First-principles data

crystal; symmetry; case; functional; result
tetragonal Cu1 Pb2 Zr1; P4/nmm, tetragonal; -; DFT-PBE; lowest optical phonon at the zone centre (negative if imaginary) 27.67 cm⁻¹
tetragonal ordered Si1.5Sn0.5C; I-4m2, tetragonal; external pressure of 5 GPa; DFT-PBE; density of states within about 0.2 eV of the Fermi level 0.259 states/eV per atom
monoclinic Ge2 O8 Si1 Sn1; C2/m, monoclinic; biaxial ε∥ = -0.5%, (001) plane; MS2; mean electron effective mass 0.26 m_e
rocksalt PbTe; -; under uniaxial strain of +2.4% in the [001] direction, other dimensions fixed; DFT-PBEsol; "mean distance to the nearest neighbour 3.215 Å; shortest distance from Pb to its first shell of neighbours 3.215 Å; longest distance from Pb to its first shell of neighbours 3.292 Å"